Task: estimate the ωB97M-V//r2SCAN+rVV10 result for N₂H₄ on fluorinated α-Al₂O₃(0001) with 15.3 bridging F/nm² (coverage 0.73 per nm², intact) (remark: not checked against measurements).
Answer: E_slab+ads − E_slab − E_ads,free -0.28 eV

Q: What does r2SCAN+rVV10 give for NO on the hydroxylated (1̄11) facet of monoclinic-phase HfO₂ bearing both terminal (2.3 nm⁻²) and bridging (2.3 nm⁻²) OH (coverage 0.76 per nm², intact) (remark: not checked against measurements)?
A: The E_slab+ads − E_slab − E_ads,free is -0.58 eV.

Task: estimate the r2SCAN+rVV10 result for SOCl₂ on clean anatase TiO₂(101) (coverage 0.86 per nm², intact) (remark: not checked against measurements).
Answer: E_slab+ads − E_slab − E_ads,free -0.83 eV

Task: estimate the r2SCAN+rVV10 result for SiMe3(OEt) adsorbed on α-cristobalite SiO2(101) with 4.9 single silanols per nm² (coverage 0.61 per nm², intact) (remark: this method missed its lab check).
Answer: E_slab+ads − E_slab − E_ads,free -0.87 eV

Q: What does vdW-DF2 give for BuPO3H2 adsorbed on bare Ru(0001) (coverage 0.63 per nm², intact) (remark: the same calculation in r2SCAN+rVV10 missed its lab check)?
A: The E_slab+ads − E_slab − E_ads,free is -1.16 eV.

Task: estimate the ωB97M-V//r2SCAN+rVV10 result for SiMe3(OMe) adsorbed on Si(100)-(2×1), with one Cl on each dimer atom (coverage 0.85 per nm², intact) (remark: not checked against measurements).
Answer: E_slab+ads − E_slab − E_ads,free -0.40 eV

Q: What does rev-vdW-DF2//r2SCAN+rVV10 give for atomic H adsorbed on β-Si3N4(0001) with 6.0 Cl and 6.0 NH per nm² (coverage 0.67 per nm²) (remark: not checked against measurements)?
A: The E_slab+ads − E_slab − E_ads,free is -0.07 eV and the adsorption energy using one-half the total energy of free H₂ as the zero is 2.36 eV.

Task: estimate the r2SCAN+rVV10//rev-vdW-DF2 result for SiH₄/C54-TiSi₂(111) (Si termination, Cl precoverage 7.3 nm⁻²) (1.36 nm² cell) (remark: the same calculation in rev-vdW-DF2 missed its lab check on clean surfaces; the surface itself rearranges; the layer rearranges into a lower form than its reference; may include a further rebuilding of the surface).
Answer: chemisorption or physisorption energy (negative if bound) -0.26 eV